formula	method	density of states within about 0.2 eV of the Fermi level [states/eV per atom]	mean Fermi velocity [10⁵ m/s]	elastic constant C11 [GPa]	elastic constant C12 [GPa]	elastic constant C13 [GPa]	elastic constant C33 [GPa]
omega-tantalum	LDA	1.009	4.549	310.3	184.8	106.0	448.1